1. the reaction CH2NH2* → CH2NH* + H* on Mo(111): rev-vdW-DF2 (remark: this method missed its lab check) E_a from the adsorbed reactant 0.87 eV
2. the reaction Ir(CH2CHCCH2)* → Ir* + CH2CHCCH2* on Ir(211): r2SCAN+rVV10//rev-vdW-DF2 (remark: the same calculation in rev-vdW-DF2 missed its lab check; the saddle is mainly another motion than the bond's breaking) E_a from the adsorbed reactant 1.05 eV
3. reaction Ru(tmm)(CO)3* → Ru(tmm)(CO)2* + CO* on Ru(10-15), tmm: trimethylenemethane: rev-vdW-DF2 (remark: this method missed its lab check; an earlier saddle may be higher; it probably has a faster way to split; the saddle is mainly another motion than the bond's breaking) E_a from the adsorbed reactant 0.14 eV, apparent activation energy relative to the gas-phase reactant -4.63 eV
4. the reaction CH2CH* → CH2C* + H* on Si-terminated PtSi(011) (axes b < a < c): optB88-vdW//rev-vdW-DF2 (remark: the same calculation in rev-vdW-DF2 missed its lab check) E_a from the adsorbed reactant 2.10 eV
5. bond scission of adsorbed SiFCH3 that gives CH3* and SiF* on the Si-terminated (10-12) surface of TaSi2: rev-vdW-DF2 (remark: this method missed its lab check; the barrier may be too low, as DFT didn't follow the whole path) E_a from the adsorbed reactant 0.84 eV
6. *CHCHCHC → *CCHCHC + *H on the Al/Ir-terminated IrAl(110) facet: rev-vdW-DF2 (remark: this method missed its lab check) E_a from the adsorbed reactant 0.34 eV
7. *SiClI → *SiCl + *I on CoSi2(111) (Si-terminated): optB88-vdW//rev-vdW-DF2 (remark: the same calculation in rev-vdW-DF2 missed its lab check; the saddle has no imaginary mode on a rigid slab) E_a from the adsorbed reactant 0.30 eV
8. N–Si bond cleavage in SiN* to form N* and Si* on Ni-terminated δ-Ni2Si(100) (axis convention b < a < c): RPBE//rev-vdW-DF2 E_a from the adsorbed reactant 0.96 eV